Calculated properties

When Au3Y4Ge [Pmm2, no. 25] is calculated with r2SCAN, the real part of the dielectric function at 633 nm is -4.1 and the imaginary part of the dielectric function at 633 nm is 14.
We ran r2SCAN on CuY7S5 [Cmcm, no. 63] and found that its bulk resistivity times mean free path along the axis where the product is largest is 32.8 ×10⁻¹⁶ Ω m².